Calculated properties

r2SCAN predicts that RDP (space group P21) has a shear modulus μ of 11 GPa and a Young's modulus E of 28 GPa.

DD-r2SCANH with spin-orbit coupling gives RaHfO3 (space group Pm-3m) a DD-r²SCANH direct–fundamental gap difference E_g,dir − E_g of 0.00 eV.

r2SCAN+U predicts that cobalt(II) tellurite (space group R-3) has a calculated VBM–CBM gap of 2.77 eV.

r2SCAN predicts that La3SiCl3 (space group Pm-3m) (treated as non-magnetic) has a compression modulus of 53 GPa.